DFT results

According to hybrid DFT (HSE06), an O atom (bonded to 1 Zr at 1.90 Å and 1 Hf at 1.96 Å with an angle of 155°; 3.6 Å from the defect's centre; 1.3 Å into the amorphous Hf0.5Zr0.5O2 from the interface) at an O vacancy (charge 0; 2.7 Å into the amorphous Hf0.5Zr0.5O2 from the interface) in a stack of a-Hf0.5Zr0.5O2-coated a-SiO2 (remark: one small model of the interface) has a q_O (IAO, ground state) of -0.73 e. According to hybrid DFT (HSE06), an O atom (bonded to 4 Al at 1.84 to 2.20 Å; 4.3 Å from the defect's centre; 3.1 Å into the amorphous Al2O3 from the interface at the Si face (0001) of 4H-SiC) at an O vacancy (charge +2; 5.3 Å into the amorphous Al2O3 from the interface at the C face (000-1) of 4H-SiC) in a stack of Al2O3/4H-SiC(0001) (remark: one small model of the interface; includes a wider rearrangement of the stack) has a q_O (IAO, ground state) of -0.86 e. According to hybrid DFT (HSE06), an O atom (bonded to 2 Si at 1.62 Å with an angle of 138°; 2.2 Å from the defect's centre; 1.8 Å into the amorphous SiO2 from the interface) at a Si dangling bond (backed by two O and one Si) with added Cl (charge 0; 1.8 Å into the amorphous SiO2 from the interface) in a stack of SiO2/strained-Si0.75Ge0.25(110) (in-plane lattice constant of Si) (remark: one small model of the interface) has a q_O (IAO, ground state) of -0.91 e. According to hybrid DFT (HSE06), an O atom (bonded to 1 Ga at 1.95 Å, 1 Zn at 2.09 Å and 2 Hf at 2.24 to 2.27 Å; 2.8 Å from the defect's centre; 0.3 Å into the amorphous HfO2 from the interface) at a Zn vacancy with added H (charge +2; spin moment 1 μB; 2.5 Å into the amorphous InGaZn4O7 from the interface) in a stack of amorphous HfO2 on amorphous InGaZn4O7 (remark: one small model of the interface; includes a wider rearrangement of the stack; atoms move off their sites; the passivant doesn't stay bonded at the defect) has a q_O (IAO, ground state) of -0.93 e. According to hybrid DFT (HSE06), an O atom (bonded to 1 H at 0.96 Å and 3 Hf at 2.12 to 2.73 Å; bonded to the added H; 1.6 Å into the amorphous HfO2 from the interface) at interstitial H (charge +1; 0.7 Å into the amorphous HfO2 from the interface) in a stack of a-HfO2-coated a-In3GaZn2O8 (remark: one small model of the interface) has a q_O (IAO, ground state) of -0.75 e. At the HSE06 on HSE06+D3(BJ) geometries level, an O atom (bonded to 3 Hf at 1.97 to 2.20 Å; 2.1 Å from the defect's centre; 3.3 Å into the amorphous HfO2 from the interface) at an O vacancy (charge 0; 4.2 Å into the amorphous HfO2 from the interface) in a stack of a-HfO2/ML-MoS2 (remark: one small model of the interface) shows a q_O (IAO, ground state) of -0.74 e. According to hybrid DFT (HSE06), an O atom (bonded to 2 Si at 1.64 to 1.74 Å with an angle of 148°; 1.7 Å from the defect's centre; 0.2 Å into the amorphous HfO2 from the interface) at a Si dangling bond (backed by two Si and one O) (charge -1; 0.1 Å into the Si from the interface) in a stack of HfO2 on Si(001) (remark: one small model of the interface) has a q_O (IAO, ground state) of -0.89 e. According to hybrid DFT (HSE06), an O atom (bonded to 1 H at 0.99 Å and 2 Hf at 2.19 Å; bonded to the added H; 6.0 Å into the amorphous HfO2 from the other interface) at interstitial H (charge +1; 5.8 Å into the amorphous HfO2 from the interface) in a stack of a-HfO2-coated a-SiO2 (remark: one small model of the interface) has a q_O (IAO, ground state) of -0.81 e. At the hybrid DFT (HSE06) level, an O atom (bonded to 3 Zr at 2.01 to 2.17 Å; 2.4 Å from the defect's centre; 1.5 Å into the amorphous ZrO2 from the interface) at an O vacancy (charge -1; spin moment 1 μB; 0.1 Å into the amorphous Al2O3 from the interface) in a stack of a-ZrO2-coated a-Al2O3 (remark: one small model of the interface) shows a q_O (IAO, ground state) of -0.75 e. According to hybrid DFT (HSE06), an O atom (bonded to 4 Hf at 2.11 to 2.83 Å; 4.6 Å from the defect's centre; 5.9 Å into the amorphous HfO2 from the interface) at an O vacancy (charge +2; 5.1 Å into the amorphous HfO2 from the interface) in a stack of a-HfO2-coated a-Al2O3 (remark: one small model of the interface; includes a wider rearrangement of the stack) has a q_O (IAO, ground state) of -0.81 e. According to hybrid DFT (HSE06), an O atom (bonded to 3 Al at 1.75 to 1.89 Å; 4.4 Å from the defect's centre; 1.0 Å into the amorphous Al2O3 from the interface) at an O vacancy (charge +2; 1.0 Å into the amorphous Al2O3 from the interface) in a stack of β-Ga2O3(-201) capped with amorphous Al2O3 (remark: one small model of the interface; the glass has partly ordered) has a q_O (IAO, ground state) of -0.91 e. According to hybrid DFT (HSE06), an O atom (bonded to 3 In at 2.06 to 2.19 Å and 1 Zn at 2.13 Å; 3.3 Å from the defect's centre; 5.1 Å into the amorphous InGaZnO4 from the interface) at an O vacancy with added N (charge -1; 2.5 Å into the amorphous InGaZnO4 from the interface) in a stack of a-Al2O3-coated a-InGaZnO4 (remark: one small model of the interface; includes a wider rearrangement of the stack) has a q_O (IAO, ground state) of -0.93 e. At the hybrid DFT (HSE06) level, an O atom (bonded to 2 Si at 1.61 to 1.62 Å with an angle of 163°; 2.7 Å from the defect's centre; 0.6 Å into the amorphous Si4O5N2 from the interface) at a regular Si-Si bond with added O (charge 0; 0.9 Å into the Si from the interface) in a stack of Si4O5N2 on Si(001) (remark: one small model of the interface) shows a q_O (IAO, ground state) of -0.91 e. According to hybrid DFT (HSE06), an O atom (bonded to 2 Al at 1.74 to 1.82 Å and 1 Ga at 1.83 Å; 4.8 Å from the defect's centre; 0.2 Å into the amorphous Al2O3 from the interface) at an O vacancy (charge 0; 0.2 Å into the amorphous InGa3Zn2O8 from the interface) in a stack of a-Al2O3-coated a-InGa3Zn2O8 (remark: one small model of the interface) has a q_O (IAO, ground state) of -0.87 e. At the HSE06 on HSE06+D3(BJ) geometries level, an O atom (bonded to 1 H at 0.96 Å and 2 Hf at 2.13 to 2.14 Å; 3.3 Å from the defect's centre; 1.5 Å into the amorphous HfO2 from the interface) at interstitial H (charge +1; 1.7 Å into the amorphous HfO2 from the interface) in a stack of a-HfO2/ML-WSe2 (remark: one small model of the interface; includes a wider rearrangement of the stack) shows a q_O (IAO, ground state) of -0.76 e. At the hybrid DFT (HSE06) level, an O atom (bonded to 3 Al at 1.85 to 1.89 Å; 2.8 Å from the defect's centre; 3.5 Å into the amorphous Al2O3 from the interface at the N face (000-1) of GaN) at interstitial H (charge +1; 5.3 Å into the amorphous Al2O3 from the interface at the N face (000-1) of GaN) in a stack of Al2O3-covered GaN(0001) (remark: one small model of the interface; the glass has partly ordered; includes a wider rearrangement of the stack) shows a q_O (IAO, ground state) of -0.87 e.